## GaY3N (R-3m, no. 166), Si_Ga, 1 of 7 replaced
PET-OMAD-S (machine-learned potential) results
substitution energy: 0.08 eV

## Bi2Fe(101) (I4/mcm, no. 140), thickness t = 4.4 Å
HSE12 results
WF: 3.86 eV

## CoCeSi2 (Cmcm, no. 63), Ga_Si (3-fold site), 1 of 16 replaced
PET-OMat-S (machine-learned potential) results
substitution energy: 0.54 eV

## Ga4TeSeS2 (Pm), sheet, 3 layers
HSE06+D3 results
calculated min. direct gap: 1.878 eV

## L12 Co3Nb (Pm-3m, no. 221)
HSE06 results
V/N: 11.5 A^3/atom

## NbMoAs3 (C2/m, no. 12), Mo_Nb^0, cell size N_atoms = 30
HSE06 results
D(E) averaged from about 0.4 eV below to about 0.4 eV above E_F: 0.357 states/eV per atom

## Cu6NiCo (P3m1, no. 156)
EAM (force field) results
bulk elastic modulus: 138 GPa

## MoCrCN(11-20) (P3m1, no. 156), thickness t = 7.0 Å
BEEF-vdW results
D(E) averaged from about 0.2 eV below to about 0.2 eV above E_F: 0.655 states/eV per atom

## CoMoTiHf (F-43m, no. 216)
PBEsol results
c44: 62.53 GPa
Poisson's ratio from the Hill-averaged bulk and shear moduli: 0.311
longitudinal acoustic velocity (polycrystalline average): 5.190 km s⁻¹
S-wave velocity of the polycrystalline material: 2.716 km s⁻¹
θ_D^el: 366.3 K

## Ag2BaSiSe2Te2 (C2, no. 5)
vdW-DF-cx results
calculated band gap: 0.57 eV

## Au2LiNaBr4 (P2/m, no. 10)
HSE06 results
remark: doubtful: it includes the strain energy of another functional's geometry
energy relative to the composition-weighted average of LiAuBr2 and NaAuBr2 in their R-3m forms: 6.715 meV atom⁻¹

## Fe2RuNi2Cu (C2)
PBEsol+DMFT results
largest persistent d-electron local moment in the paramagnet: 2.092 μ_B
maximum equal-time d-shell moment: 2.502 μ_B

## Al2In5N3As4 (R3m, no. 160), Zn_In (site 5 of 5), 1 of 15 replaced
optB88-vdW results
D(E) averaged from about 0.4 eV below to about 0.4 eV above E_F: 0.097 states/eV per atom

## Cu2BaSe2(11-20) (P-3m1, no. 164), thickness t = 4.2 Å
HSE06 results
VBM depth below vacuum: 3.92 eV

## AlTa4C3 MAX phase, La_Ta (6-fold site), La doping level: 12.5%
r2SCAN results
D(E) averaged from about 0.4 eV below to about 0.4 eV above E_F: 0.259 states/eV per atom

## CuFeHf2(110) (Fm-3m, no. 225), thickness t = 8.9 Å
r2SCAN results
specific surface energy: 1.97 J/m^2